compound	symmetry	system	expt.	functional	remark	result
SnSe2	-	freestanding sheet	-	GGA-PBEsol	-	ionisation energy 5.97 eV
monoclinic Fe2Pt2Ni5(100) surface	C2/m	t_film = 12.0 Å	-	GGA-PBEsol	-	DOS near E_F (about ±0.2 eV) 1.141 states/eV per atom; spin polarization around the Fermi energy -68.77 %; max. atomic spin moment m_s 2.801 μ_B
G-phase MnAl12	-	Sb_Mn, 1 out of 4	-	HSE	-	ΔE_sub 2.78 eV
tetragonal Rb4KF5(110) surface	I4/m	t_film = 12.4 Å	-	HISS	-	E_vac − E_CBM 0.48 eV
monoclinic Ta5Mo2	C2/m	-	-	optB88-vdW	doubtful: it includes the strain energy of another functional's geometry	ΔH_f -0.13 eV/atom
Na2MnGeO4	Pc	Fe substituting for Mn, 1 in 4	-	GGA-PBEsol	-	cell spin magnetic moment 19.07 μ_B; max. atomic spin moment m_s 4.024 μ_B
orthorhombic BaSn2F5I	Pmma	V_I (q = 0), 36-atom supercell, referenced to the pure elements	-	SevenNet-0 (machine-learned potential)	-	E_form 1.42 eV
tetragonal Fe2PtNi(100) surface	I-4m2	t_film = 3.7 Å	-	HSEsol	-	total magnetic moment per atom 2.11 Bohr magnetons per atom
triclinic PoI4	P-1	S_I (2-fold site), 1 out of 24	-	DD-r²SCANH	doubtful	calculated maximum bandgap in the neighbourhood of the Fermi energy 1.575 eV
cubic MgHg3S4	P-43m	-	-	revTPSS	-	directionally averaged hole effective mass (harmonic mean) 0.210 m_0
tetragonal Zr8Cu(100) surface	I4/mmm	t_film = 4.7 Å	-	GGA-PBEsol	-	surface energy 1.86 J m-2
orthorhombic Cu2ZnSiS4	-	Au_Cu, with 12.5% gold	undoped Cu2ZnSiS4 (orthorhombic, wurtzite-derived, Pmn21): band gap = 3.04 eV	M06	-	calculated maximum bandgap in the neighbourhood of the Fermi energy 3.208 eV; calculated E_gap (HOMO-LUMO) 3.208 eV